Computed values

| Crystal | Space group | Case | Method | Remark | Result |
|---|---|---|---|---|---|
| NiPt | Pm-3m | - | SevenNet-0 (machine-learned potential) | - | cell volume per atom 13 Å³ per atom |
| In2GaP2As | P3m1 | - | MACE-MPA-0 (machine-learned potential) | - | cell volume per atom 26 Å³ per atom |
| δ′-niobium nitride | - | at 20 GPa | DFT-PBEsol | - | N(E) within ~0.2 eV of E_F 0.187 states/eV per atom; ⟨v_F⟩ 5.153 10⁵ m/s |
| GeSc2TiO6 | R3 | +2% biaxial strain in the (0001) plane, other dimensions held | DFT-PBEsol | doubtful | harmonic average of the effective mass of holes over crystal directions 7.081 mₑ |